First-principles data

[PET-OMat-S (machine-learned potential)] rhombohedral HfNbCN (R3m), Ta dopant on a Nb site, on 1 of 7 sublattice sites: substitutional energy = -0.20 eV
[PBE] tetragonal ordered Sc0.5Al0.5N (P-4m2), neutral Al vacancy, 32 atoms per supercell, pure elements as reference: defect formation enthalpy ΔHf = 8.42 eV